Simulation summary

Compound; Space group; Theory; E_form [eV/atom]
ordered TiPtGe0.5Si0.5; P-4m2, #115; PET-OMat-S (machine-learned potential); -0.91